Calculated properties

HSE06 on r2SCAN geometries predicts that an O atom (bonded to 2 In and 2 Zn at 2.06 to 2.16 Å) in In-Ga-Zn oxide (amorphous, 2:1:3 metal atomic ratio) (pristine, quenched model 4) (remark: such values missed their lab check; a learned potential made the glass) has a quadrupole coupling C_Q of ¹⁷O of 6.41 MHz.
DFT-r2SCAN predicts that an O atom (bonded to 2 In and 1 Zn at 1.97 to 2.07 Å) in amorphous indium zinc oxide with an atomic In:Zn ratio of 1:2 (pristine, quenched model 3) (remark: such values missed their lab check; a learned potential made the glass) has a quadrupole coupling C_Q of ¹⁷O of 1.83 MHz and a field-gradient asymmetry η of 0.73.